Computed values

bixbyite In2O3 (Ia-3), Al_In–Mo_In center, charge +3, on the In site with 6 O at 2.18 Å and the In site with 6 O at 2.13 to 2.23 Å, atom: O with 1 Mo at 1.82 Å and 2 In at 2.36 to 2.39 Å, 1.8 Å from the defect | HSE06 ΔSCF on r²SCAN geometries (remark: such values missed their lab check) | core-level O 1s binding-energy shift (relative to the perfect crystal): 1.91 eV